Simulation summary

Q: What does DFT-HSE06 give for interstitial O near the interface of amorphous SiO2 on amorphous InGaZnO4 (6.2 Å into the amorphous InGaZnO4 from interface 2, bonded to 1 In + 1 O + 1 Zn at charge +2, bonded to 2 Ga + 1 In + 1 Zn at charge -2) (remark: one site in one model; this method missed its lab check)?
A: The isotropic HFCC (17O) of the atom with the largest spin population, charge state -1 is -41.9 MHz.